Calculated properties

Task: estimate the r2SCAN+rVV10 result for a surface Ti atom (bonded to 5 O, and to N of the adsorbate; 0.6 Å below the adsorbate-free surface's top heavy atom; one of 3 alike) beside the adsorbed product of the step Ta(NMe2)5 → Ta(NMe2)4* + NMe2* on bare, unpassivated (101) surface of the anatase polymorph of TiO₂ (coverage 0.86 per nm²) (remark: the product may have lower forms).
Answer: distance from Ti to its nearest bonded O neighbour 1.86 Å, longest Ti–O bond length 1.97 Å and Ti–N bond length to the adsorbate 2.45 Å